Ga₃Al₃P₂Sb₄ (P3m1), uniaxial [11-20] strain of -1.5%; DFT (LDA); E_strain: 1.525 meV atom⁻¹; σ (uniaxial, tension positive): -1.347 GPa